formula; space group; case; theory; remark; result
PdTi3Si4; Pm; Bi-for-Si substitution (BiSi) (site 4 of 4), 6.25% Bi doping; DFT (r2SCAN); -; "lattice parameter along the a axis 5.063 Å; lattice constant b 3.658 Å; c lattice constant 6.707 Å; mean dopant–neighbour distance over the 9 closest atoms 2.854 Å; lattice volume change on a per-atom basis 4.315 %"
Sn4Sr3BaO12; Pmm2; -; HSEsol; doubtful: it includes the strain energy of another functional's geometry; mixing energy relative to SrSnO3 and BaSnO3 in the Imma structure 9.098 meV/atom
tetragonal scheelite bismuth vanadate(001); -; thickness t = 5.8 Å; SCAN; doubtful: it includes the strain energy of another functional's geometry; surface energy per unit area 0.4 J/m²
clinoenstatite-type magnesium metagermanate(001); -; thickness t = 5.1 Å; vdW-DF; -; EA 3.7 eV
yttrium disilicide(11-20); P6/mmm; thickness t = 8.1 Å; WC; doubtful: it includes the strain energy of another functional's geometry; surface energy per unit area 0.8 J/m²
α-tin(110); -; 14.1 Å layer with hydrogen surface passivation; WC; -; EA 4.3 eV
Ti2CN; R-3m; -; DFT (LDA); -; density of states N(E) averaged over approximately E_F ± 0.4 eV 0.326 states/eV per atom
Ba2LaSbO6; C2/m; (010) surface, 6.1 Å film; DFT (PBEsol); -; calculated band gap 2.0 eV